DFT results

| Crystal | Symmetry | Case | experiment | Functional | Remark | Result |
|---|---|---|---|---|---|---|
| ZnInF5 | C2/c | - | - | PBEsol0 | - | calculated largest energy gap near the Fermi level 6.197 eV; calculated HOMO-LUMO gap 6.197 eV |
| CaPbSn2O6 | Amm2 | - | - | r2SCAN | - | calculated largest energy gap near the Fermi level 2.338 eV; calculated HOMO-LUMO gap 2.338 eV |
| Rb4CdZnSn2 | C2/m | Cu substituting for Zn, 1 in 4 | - | DSH | - | calculated largest energy gap near the Fermi level 0.281 eV; cell spin magnetic moment 1 Bohr magnetons; maximum atom-resolved spin moment 0.150 Bohr magnetons |
| SrCu2O2 | I41/amd | - | band gap 3.2 eV (p-type) | PBE0 | - | calculated largest energy gap near the Fermi level 3.932 eV; calculated HOMO-LUMO gap 3.932 eV |
| orthorhombic magnesium metasilicate perovskite | - | lead substituting for silicon, Pb doping level: 12.5% | undoped MgSiO3 (enstatite, Pbca): band gap 8.8 eV (300 K, normal-incidence specular reflectance) | HSE06 | - | calculated largest energy gap near the Fermi level 5.286 eV; calculated HOMO-LUMO gap 5.286 eV |
| CdO (cadmium oxide) | P63mc | neutral vacancy on the oxygen sublattice (site 2 of 2), supercell size: 32 atoms | undoped CdO (Fm-3m): optical gap 2.5 eV (direct) | r2SCAN+D3(BJ) | - | calculated largest energy gap near the Fermi level 0.562 eV; calculated HOMO-LUMO gap 0.562 eV |
| Sn2GeSi5 | P3m1 | neutral silicon on the germanium site (site 2 of 2), supercell size: 64 atoms | - | HISS | - | calculated largest energy gap near the Fermi level 0.433 eV; calculated HOMO-LUMO gap 0.433 eV |
| Cd4Hg2S5Te | C222 | neutral Te-on-S antisite (site 1 of 3), 24-atom cell | - | evGW@r2SCAN | - | calculated largest energy gap near the Fermi level 0.814 eV; calculated HOMO-LUMO gap 0.814 eV |
| SrCaHf2O6 | Imm2 | Nb substituting for Hf, 1 in 6 | - | HSE06 | - | calculated largest energy gap near the Fermi level 3.201 eV; calculated HOMO-LUMO gap 1.470 eV; cell spin magnetic moment 1 Bohr magnetons; maximum atom-resolved spin moment 0.736 Bohr magnetons |
| Cu2ZnSnO4 | C2/m | aluminum substituting for zinc, 1-in-4 replacement | - | HSE06 | - | calculated largest energy gap near the Fermi level 1.443 eV; calculated HOMO-LUMO gap 0.000 eV |
| Ge2STe | Cc | neutral lithium in an interstitial position, supercell size: 32 atoms | - | HSE06 | - | calculated largest energy gap near the Fermi level 0.590 eV; calculated HOMO-LUMO gap 0.000 eV |
| In2AlP3 | P3m1 | - | - | r2SCAN | - | calculated largest energy gap near the Fermi level 1.621 eV; calculated HOMO-LUMO gap 1.621 eV |
| KSrNb2O6F | Immm | neutral vacancy on the oxygen sublattice (site 2 of 4), supercell size: 44 atoms | - | HISS | doubtful: the moment doesn't fit the electron count, so bands are partly filled on this k-mesh | calculated largest energy gap near the Fermi level 2.613 eV; calculated HOMO-LUMO gap 0.000 eV; cell spin magnetic moment 1.5 Bohr magnetons; maximum atom-resolved spin moment 0.174 Bohr magnetons |
| TlMnAlF6 | P312 | neutral Al interstitial, 27-atom cell | - | PBEsol | doubtful: the cell isn't fully relaxed | calculated largest energy gap near the Fermi level 1.012 eV; calculated HOMO-LUMO gap 0.382 eV |
| CdAs2 (cadmium diarsenide) | I4122 | chromium substituting for cadmium, 1-in-16 replacement | undoped CdAs2 (tetragonal, I4122): band gap 1.0 eV | DD-RSH-CAM | - | calculated largest energy gap near the Fermi level 0.761 eV; calculated HOMO-LUMO gap 0.761 eV; cell spin magnetic moment 4 Bohr magnetons; maximum atom-resolved spin moment 3.816 Bohr magnetons |
| zinc silicate-II | - | - | Zn2SiO4 (willemite, R-3): band gap 5.4 eV | mTASK | - | calculated largest energy gap near the Fermi level 4.825 eV; calculated HOMO-LUMO gap 4.825 eV |